## Fe2Al3Si (#227)
PBEsol results
ΔE_f: -0.46 eV atom⁻¹

## (100)-oriented NiPS surface (#29), 10.9 Å thick film
r2SCAN+rVV10 results
density of states within about 0.2 eV of the Fermi energy: 0.426 states/eV per atom

## Te2Se (#160)
TASK results
calculated minimum direct band gap: 1.040 eV

## SnGeS2Se2 (#8), nanosheet, 2L
r2SCAN+D3(BJ) results
remark: doubtful
electron affinity χ: 5.39 eV

## TiPt8 (#139), Li_Pt center (next to 11 Pt and 1 Ti), 4.17% Li-doped
HSE12s results
density of states within about 0.4 eV of the Fermi energy: 0.551 states/eV per atom

## FeNb2S6 (#12), nanosheet, 2L
r2SCAN+rVV10 results
net magnetization: 0.28 μB/atom

## BaSrYTaO6 (#82)
PBEsol results
ω_max(Γ) of the simulation cell: 802.8 cm-1

## ordered SnS0.5Se1.5 (#8), nanosheet, 2L
PET-OMat-S+D3(BJ) (machine-learned potential) results
cleaving energy: 0.37 J/m2

## (010)-oriented Rb2CaSn2Se4 surface (#12), 8.3 Å thick film
HSE06 results
electron affinity χ: 2.71 eV

## YCuSi (#194), La_Y center, 1/8 substitution
AM05 results
density of states within about 0.4 eV of the Fermi energy: 0.504 states/eV per atom

## (10-10)-oriented MnFeSi surface (#189), 21.8 Å thick film
PBEsol results
work function: 4.65 eV

## Ca2YAu3 (#65)
PBEsol results
mean atomic volume: 22.6 Å^3/atom

## RuCuGa2 (#123)
SevenNet-l3i5 (machine-learned potential) results
remark: doubtful: it relaxed to a cell whose proportions differ from the given one's by over 8%; without LO-TO splitting
highest phonon wavenumber at q = 0 (without LO–TO splitting): 183 cm-1

## BaMgAsF, (100) surface slab, thickness ≈ 11 Å, indices referred to the ordered cell
HISS results
calculated band gap: 2.05 eV

## ordered GaSe0.5S0.5 (#164)
HSE06@PBE results
calculated minimum direct band gap: 2.143 eV

## Zr3S3Se2Te (P3m1), Sc substituting for Zr (next to 6 S), 1 in 12
rVV10 results
density of states within about 0.4 eV of the Fermi energy: 0.220 states/eV per atom

## FeCo4 (R-3m)
PBEsol+SOC results
net magnetization: 1.88 μB/atom
expt.: Fe0.2Co0.8 (alloy): saturation moment per atom = 1.95 μB

## Pt2Sn (#139)
r²SCAN results
lattice constant a: 3.960 Å
lattice parameter c: 7.372 Å
mass density: 14.62 g cm⁻³
average nearest-neighbour interatomic distance: 2.705 Å
separation of the closest pair of atoms: 2.705 Å

## Sn3PtS8 (#166)
HSE06+D3 results
calculated minimum direct band gap: 2.225 eV

## Hf2NiAl3 (#194), Mo_Hf center, 1/12 substitution
HSE06 results
ΔE_sub: 0.38 eV

## GaPO2S2 (#1), Sb_P center, 1/6 substitution
HSE06 results
calculated largest energy gap near the Fermi level: 3.392 eV
calculated energy gap between occupied and unoccupied states: 3.392 eV

## Rh4Pt5Zn (#123)
TM results
density of states within about 0.2 eV of the Fermi energy: 1.480 states/eV per atom

## YSc2GaC (#123)
PET-OMAD-S (machine-learned potential) results
bulk elastic modulus: 89 GPa

## (100)-oriented CaIrFeGe2 surface (#119), 8.1 Å thick film
SOGGA results
density of states within about 0.2 eV of the Fermi energy: 0.765 states/eV per atom
spin polarisation near the Fermi level: -27.87 %
highest spin moment of any atom: 2.247 Bohr magnetons